compound  symmetry  functional  remark  formation energy from the elements [eV atom⁻¹]
Ti2WC2Si  P63mc  r²SCAN  -  -0.70
BaSnTe  P-6m2  r²SCAN+rVV10  doubtful: it includes the strain energy of another functional's geometry  -0.85
NbWMo2  F-43m  RPA@r²SCAN  -  -0.07
Hf2N2Se  P-3m1  r²SCAN  -  -1.96
CoPt3Ni4  P4/mmm  MACE-MPA-0 (machine-learned potential)  -  -0.06
CaLaCu  Cmcm  r²SCAN  -  -0.09
SrMg5P4  P-3m1  LDA  -  -0.84
K2Na3H5  C2/m  r²SCAN+SOC  -  -0.27
Cs2AuBr  R-3m  r²SCAN  -  -1.21
LuSc3In4  I4/mmm  HSE  -  -0.49
SrAuIn2Ge  I4mm  BEEF-vdW  -  -0.42
Ta2Zr4C3  P3m1  LDA  doubtful: it includes the strain energy of another functional's geometry  -0.60
Ba2MgB2S6  C2/m  GGA-PBEsol  -  -1.30
YPt3Ga4  P4/mmm  r²SCAN-L  -  -0.78
Hf3Ru3BP2  P-62m  GGA-PBEsol  -  -1.04
Sr2ScRuO6  Fm-3m  LDA  not the ground state; doubtful  -2.89